At the hybrid DFT (HSE06) level, TiSi2O6 (C2/c) shows a calculated E$_g$ (direct) of 5.35 eV, a calculated density of 3.17 g/cm^3 and an energy relative to competing phases of 39 meV/atom.
According to DFT (r2SCAN), Zn$_4$Li$_7$NaSe$_4$S$_4$ (P3m1) has an electronic contribution to the dielectric constant of 4.98, a lowest optical phonon frequency at Γ of 64 1/cm, an ω$_{max}$(Γ) with LO–TO splitting of 455 1/cm and a mean polar phonon frequency of 178 1/cm.
At the strained cells' stresses (r²SCAN+U) level, copper mercury oxide (Cu$_2$HgO$_2$) (P4$_1$2$_1$2) (temperature: 600, bands: hse06, carriers: holes, doping: 19) shows a longitudinal elastic stiffness given to AMSET of 78 GPa.
At the DFT (r2SCAN) level, the Ho-Co-Sn compound HoCoSn (Pnma) shows a Fermi velocity of 1.90 10⁵ m/s.
At the DFT (r2SCAN) level, Al$_3$ZnGeN$_5$ (P1) shows a static dielectric constant ε$_0$ of 8.8.
At the rev-vdW-DF2 level, sodium beryllium boride (NaBeB$_4$) (Cmcm) shows a magnetic moment of 0.00 μB/atom.
According to DFT (r2SCAN), Ag4AsSe4I (I-4) has a magnetic moment of 0.00 μB/atom.
At the MPB, on r²SCAN+rVV10 with the gap of HSE06 level, Zn4Sb2Te3 (P-4m2) shows a smallest centre-to-centre separation of a waveguide pair at λ = 1550 nm of 1189 nm.